Calculated properties

- CdC4N2H4Cl2 (C2/m): HSE06 hybrid DFT theoretical band gap 3.98 eV
- CrFe2Rh (I4/mmm), (100) facet, slab thickness = 7.2 Å: DFT (PBEsol) (remark: doubtful) avg. NN distance rNN 2.447 Å, z_max − z_min of the slab's atomic positions 5.516 Å, min. internuclear distance 2.388 Å
- V3Mo3Sn2 (R32), Mo_Sn⁰, 32-atom host supercell, chemical potentials taken from the elemental phases: HSE06 hybrid DFT (remark: doubtful: it includes the strain energy of another functional's geometry) defect formation energy 0.68 eV
- stannite-type Cu2ZnSnSe4, Hf_Cu, 1/8 substitution: HSE03 (remark: doubtful) total spin magnetic moment of the cell 0.250 μ_B, largest single-site spin moment (m_max) 0.099 μ_B